DFT results

At the r2SCAN meta-GGA level, orthorhombic CoRhP in Pnma, #62 shows an average QTAIM atomic volume of Co of 9.3 Å3, an average QTAIM atomic volume of Rh of 13.7 Å3 and an average QTAIM atomic volume of P of 11.9 Å3. At the r2SCAN meta-GGA level, orthorhombic BaAgAu3 in Cmcm, #63 shows a volume of 24 Å³/atom.